Calculated properties

Q: What does PET-MAD-S 1.6 (machine-learned potential) give for a neutral selenium monovacancy in tetragonal BeCdSe2 (No. 115) (32-atom host supercell, chemical potentials taken from the elemental phases)?
A: The defect formation energy is 2.7 eV.